Simulation summary

Formula	System	Functional	Remark	Additional thermal resistivity at room temperature [m K/kW]
β-silicon nitride	nitrogen-site oxygen, 2c (on the threefold axis) N site, charge -1, no free-carrier scattering, 1e20 defects/cm³, averaged over directions	r²SCAN + T-matrix and Boltzmann transport	this method missed its lab check on dopants that give free carriers; the defect's scattering is probably a little low; this method makes the pure crystal's conductivity far too high	3.9